Simulation summary

Compound & Symmetry & Case & Functional & Remark & Result \\
\hline
La2Ir4InAs3 & P-4m2, no. 115 & He(i)^{×} center, 30-atom cell & optPBE-vdW & - & average DOS within approximately ±0.4 eV of the Fermi level 0.502 states/eV per atom \\
chalcopyrite ZnSnP2 & I-42d, no. 122 & Co(Sn) center, 1 in 8 & GGA-PBEsol & - & net spin magnetic moment per cell 0.996 μB; maximum local spin moment 0.646 μB \\
FeCo2Ni2(11-20) surface & R3m, no. 160 & 3.7 Å film & MEAM (force field) & - & γ_surf 2.09 J m⁻² \\
NaLiB2C2 & Pmm2, no. 25 & - & GGA-PBEsol & - & θ_D from the mean sound velocity 1067 K \\
FrInO2(110) surface & I-42d, no. 122 & 20.2 Å film & HSE & - & γ_surf 0.67 J m⁻² \\
Mg2NbPd3(110) surface & P4/mmm, no. 123 & 8.2 Å film & HSE & doubtful: it includes the strain energy of another functional's geometry & γ_surf 1.45 J m⁻² \\
BaPtGa(001) surface & P2_13, no. 198 & 13.6 Å film & HISS & - & vacuum work function 2.92 eV \\
Ru2RhCoAl4 & R3m & - & r²SCAN-L & - & average DOS within approximately ±0.2 eV of the Fermi level 0.394 states/eV per atom \\
CdHg2Zn2Se5(100) surface & I-4m2, no. 119 & 8.3 Å film & GGA-PBEsol & - & electron affinity 4.47 eV \\
TiSn2PtSe8 & P1 & neutral Sn vacancy (site 2 of 2), 24-atom cell, from the pure elements & r²SCAN+rVV10 & - & ΔE_f 2.38 eV \\
MnIr3 & P6_3/mmc, no. 194 & - & DFT-LDA & not the ground state; doubtful: it includes the strain energy of another functional's geometry & formation energy -0.07 eV per atom \\
Mg3IrZn8 & Cm, no. 8 & V(Zn)^{×} center (site 2 of 4), 36-atom cell, from the pure elements & BLYP & doubtful: it includes the strain energy of another functional's geometry & ΔE_f 0.65 eV \\